{"formula": "Ta2C", "sg": "P-3m1", "case": "Pd migration by the vacancy mechanism, on Ta's site, paired with a vacancy of Ta", "xc": "DFT (r2SCAN)", "remark": "this method missed its lab check", "Ea for diffusion at constant cv [eV]": 2.57}